First-principles data

compound; space group; functional; modulus of rigidity (G) [GPa]; elastic modulus [GPa]
BaCo2P2; I4/mmm, #139; r²SCAN; 54; 135
SrRhPb; Pnma; r²SCAN; 20; 56
ZnTi6N4; Cmcm; r2SCAN+rVV10; 130; 327
La2Ni12P7; P-6, #174; r²SCAN; 72; 190